| compound | symmetry | functional | result |
|---|---|---|---|
| Ag$_2$UO$_{10}$P$_2$ | C2/m | r2SCAN meta-GGA | hole effective mass along the c axis 1.4 mₑ; effective hole mass parallel to b 5.2 mₑ; hole effective mass along a* 23 mₑ |
| Au$_3$Hf | I4/mmm | r2SCAN meta-GGA | CIELAB lightness 75; CIELAB red-green coordinate a* 3; CIELAB b* (+ yellow, − blue) 11; CIELAB chroma C* 11 |
| Mo$_3$GaS$_6$ | Imm2 | r2SCAN meta-GGA | distance to the convex hull 29 meV per atom; atomization energy per atom 4.63 eV/atom; theoretical density 5.06 g/cm³ |
| ZnLa$_2$Ge$_6$ | Cmce | r2SCAN meta-GGA | absolute value of the nuclear quadrupole coupling constant of zinc 8.40 MHz; Zn NQR frequency ν$_{NQR}$ (highest line) 2.29 MHz |